Computed values

DFT-r2SCAN predicts that LaCu3SbS2 in Ama2 has a mean atomic volume of 20 Å^3/atom.
r2SCAN+rVV10 gives orthorhombic Pb2OSe in Pmmn, orthorhombic a net magnetization of 0.0 μ_B/atom.
When CaO (Fm-3m) is measured, the electronic permittivity is 3.27. DFT-r2SCAN predicts that rock-salt CaO has a high-frequency relative permittivity of 3.52, a lowest optical phonon frequency of 284 cm-1, a highest zone-centre vibrational frequency including the LO shift of 566 cm-1 and a polar coupling factor 1/ε(∞) − 1/ε(0) of 0.213.
DFT-r2SCAN gives hexagonal RaVS3 in P6_3/mmc, hexagonal a mean atomic volume of 23 Å^3/atom.
DFT-r2SCAN predicts that trigonal ZrTi2S6 in P-31m, trigonal has a high-frequency relative permittivity of 11.27, a frequency of the softest optical mode at the Brillouin-zone center of 64 cm-1, a highest zone-centre vibrational frequency including the LO shift of 377 cm-1 and an average polar-mode frequency ⟨ω⟩ of 119 cm-1.
DFT-r2SCAN predicts that LuNi in Pnma has a photon-energy span of the hyperbolic band of 0.00 eV, a CIELAB chroma C*_ab of 4, a L* of 80, an a* (CIE 1976 L*a*b*) of 0.00, a CIELAB b* of 4 and a smallest principal plasma frequency ħω_p of 3.05 eV.
DFT-r2SCAN gives trigonal CaAl2SiP in P3m1, trigonal a formation energy from the elements of -0.5 eV atom⁻¹.
DFT-PBEsol gives hexagonal SrRh4Ge6 in P-6m2, hexagonal a net magnetization of 0.0 μ_B/atom.
r2SCAN+rVV10 predicts that orthorhombic K2CuNbSe4 in Fddd, orthorhombic (remark: without LO-TO splitting) has an ω_max(Γ) of 328 cm-1.
an independent-particle absorption spectrum (r2SCAN, shifted to HSE06's gap) gives zircon-type ScPO4 an electronic contribution to the relative permittivity at the independent-particle level of 3.26, a spread of the absorption onset energy E_onset between polarisations of 0.03 eV, an α at λ = 589 nm of 0.00 per μm, a Δn(589 nm) of 0.101 and a calculated energy of the absorption threshold above the fundamental gap of 0.31 eV.
GW (G0W0@r2SCAN) predicts that α-LiAlH4 has a calculated band gap E_g of 7.4 eV.
DFT-r2SCAN gives rhombohedral CsCdIn6 in R-3m, rhombohedral a crystallographic density D_x of 5.86 g/cc, an energy relative to competing phases of 54 meV atom⁻¹, an atomization energy per atom of 2.14 eV atom⁻¹ and a total density of states (TDOS) at E_F of 0.36 per eV per atom.
r2SCAN, averaged at 300 K predicts that tetragonal K3TlF4 in I4/mmm, tetragonal has a mean hole effective mass m_h* of 0.80 m₀.
DFT-r2SCAN gives orthorhombic NbMnGe in Pnma, orthorhombic a spin polarisation P of the electric current of -12 %, a smallest principal plasma frequency of 2.38 eV, a max. eigenvalue of the ω_p tensor of 2.76 eV, a resistivity × mean free path (ρλ) of 21.9 10⁻¹⁶ Ω m², a ρλ along the best axis of 19.8 10⁻¹⁶ Ω m² and a product of bulk resistivity and mean free path along the least favourable axis of 26.0 10⁻¹⁶ Ω m².
DFT-r2SCAN gives tetragonal Zr2Ge2SbTe in P4/nmm, tetragonal a crystallographic density D_x of 7.16 g/cc, an energy relative to competing phases of -3 meV atom⁻¹, an atomization energy per atom of 4.77 eV atom⁻¹ and a total density of states (TDOS) at E_F of 0.22 per eV per atom.
r2SCAN+U predicts that KCoO2 in I-42d has a formation energy from the elements of -1.4 eV atom⁻¹.